We ran LDA on Ag12Al5Ga (space group P-62m) and found that its near-Fermi-level density of states (DOS, window half-width ≈ 0.4 eV) is 0.276 states/eV per atom.

We ran HSE06 on MgS5SeZn5 (space group P3m1) and found that its calculated Eg is 2.81 eV.

When AlC2V4Zn (space group P-6m2) (+1% uniaxial strain along [1-100]) is calculated with HSE06, the near-Fermi-level density of states (DOS, window half-width ≈ 0.2 eV) is 0.399 states/eV per atom, the elastic strain energy is 0.893 meV per atom and the stress along the uniaxial loading direction (positive for tension) is 2.863 GPa.

We ran HSE06+D3 on GaN2Y (space group P-3m1) and found that its density ρ is 5.501 g/cm³, its avg. NN distance rNN is 2.061 Å, its lattice parameter a is 3.842 Å and its mean distance between the yttrium site and the 5 closest atoms is 2.277 Å.